{"formula": "cubic perovskite NiAgF3", "xc": "LDA", "net magnetic moment μ [μ_B/atom]": 0.00}
{"formula": "Zr2Mo2CrC5", "sg": "R3m", "case": "+1% uniaxial strain along [0001]", "xc": "r2SCAN", "net magnetic moment μ [μ_B/atom]": 0.21}
{"formula": "MnCo2Pb", "sg": "Fm-3m", "case": "on the lattice of MnCo2Sn", "xc": "PBEsol", "net magnetic moment μ [μ_B/atom]": 1.26}
{"formula": "IrRbF6", "sg": "R-3m, #166", "xc": "HSE06", "net magnetic moment μ [μ_B/atom]": 0.25}
{"formula": "Mn5B2", "sg": "C2/c, #15", "case": "uniaxial [010] strain of +1%", "xc": "HSE06", "remark": "doubtful: the result may owe much to the strain of another method's geometry", "net magnetic moment μ [μ_B/atom]": 2.11}
{"formula": "TiCo4Cu", "sg": "F-43m", "xc": "r2SCAN", "remark": "doubtful", "net magnetic moment μ [μ_B/atom]": 0.93}
{"formula": "Cu3Co4Ni5", "sg": "Pmm2", "case": "at 5 GPa", "xc": "AM05", "net magnetic moment μ [μ_B/atom]": 0.77}
{"formula": "Cd4CuO5", "sg": "I4/m", "xc": "SCAN+rVV10", "net magnetic moment μ [μ_B/atom]": 0.10}
{"formula": "Pd2Co3Ge3", "sg": "P3m1, #156", "xc": "PBEsol", "net magnetic moment μ [μ_B/atom]": 0.26}
{"formula": "PtTiVSe6", "sg": "P3m1, #156", "xc": "rev-vdW-DF2", "net magnetic moment μ [μ_B/atom]": 0.12}
{"formula": "CuCoTi4", "sg": "P4/mmm, #123", "case": "+1% biaxial strain parallel to (110), zero out-of-plane strain", "xc": "r2SCAN", "net magnetic moment μ [μ_B/atom]": 0.12}
{"formula": "ZrIrCo4", "sg": "F-43m", "case": "+1% uniaxial strain along [001]", "xc": "PBEsol", "net magnetic moment μ [μ_B/atom]": 1.00}
{"formula": "NiGe3S4", "sg": "Pmmm, #47", "case": "lattice fixed to that of SnGe3S4", "xc": "PBEsol", "net magnetic moment μ [μ_B/atom]": 0.18}
{"formula": "RbKNaCuF6", "sg": "F-43m", "xc": "PBEsol", "net magnetic moment μ [μ_B/atom]": 0.20}
{"formula": "MoLi2NaO4", "sg": "I-42m, #121", "xc": "r2SCAN+rVV10", "net magnetic moment μ [μ_B/atom]": 0.12}
{"formula": "Pd2Fe5Mn", "sg": "I4/mmm, #139", "xc": "optPBE-vdW", "net magnetic moment μ [μ_B/atom]": 2.14}
{"formula": "MnMgF6", "sg": "Fm-3m, #225", "case": "up-down-up-down spin configuration", "xc": "PBEsol", "net magnetic moment μ [μ_B/atom]": 0.00}
{"formula": "HfZr3Co4Pt4In4", "sg": "P-43m", "xc": "BLYP", "net magnetic moment μ [μ_B/atom]": 0.33}
{"formula": "RhIrFe2Hf4", "sg": "P4/mmm, #123", "xc": "r2SCAN", "net magnetic moment μ [μ_B/atom]": 0.25}
{"formula": "InCr4Te8", "sg": "F-43m, #216", "case": "uudd state", "xc": "HSE12s", "net magnetic moment μ [μ_B/atom]": 0.00}
{"formula": "ReCl6", "sg": "P-31m, #162", "case": "+1% biaxial strain parallel to (0001)", "xc": "PBEsol+SOC", "net magnetic moment μ [μ_B/atom]": 0.10}
{"formula": "AlCo4Mn2Ge", "sg": "P4/mmm, #123", "case": "uniaxial [001] strain of -1.5%", "xc": "MVS", "net magnetic moment μ [μ_B/atom]": 1.29}
{"formula": "ZnFe2Si", "sg": "P4/mmm, #123", "xc": "WC", "net magnetic moment μ [μ_B/atom]": 0.34}
{"formula": "γ-MnS", "case": "0.5 GPa", "xc": "PBEsol", "remark": "not the ground state", "net magnetic moment μ [μ_B/atom]": 2.43}
{"formula": "Fe7Pt2Co5", "sg": "P4/mmm", "xc": "LDA", "net magnetic moment μ [μ_B/atom]": 1.97}
{"formula": "NpSi", "sg": "P21/m", "case": "+4.5% biaxial strain in the (100) plane, other dimensions held", "xc": "PBEsol+SOC", "net magnetic moment μ [μ_B/atom]": 0.00}
{"formula": "Ba2MnSO6", "sg": "P4/mmm", "xc": "PBEsol", "remark": "not the ground state", "net magnetic moment μ [μ_B/atom]": 0.35}
{"formula": "MnCaBaO4", "sg": "I4mm, #107", "case": "lattice fixed to that of BaSrMnO4", "xc": "PBEsol+U", "net magnetic moment μ [μ_B/atom]": 0.00}
{"formula": "Co3IrRu3", "sg": "R3m, #160", "xc": "PBEsol", "net magnetic moment μ [μ_B/atom]": 0.55}
{"formula": "Mn6Te5S", "sg": "R32, #155", "xc": "r2SCAN", "remark": "not the ground state; doubtful: it relaxed to a cell whose proportions differ from the given one's by over 8%", "net magnetic moment μ [μ_B/atom]": 2.48}
{"formula": "NdNaO2", "sg": "R-3m, #166", "case": "9 GPa", "xc": "HSE06", "net magnetic moment μ [μ_B/atom]": 0.75}
{"formula": "orthorhombic CuGeO3", "sg": "Pmma", "case": "+1.5% shear strain between [001] and [100]", "xc": "r2SCAN+D3(BJ)", "net magnetic moment μ [μ_B/atom]": 0.20}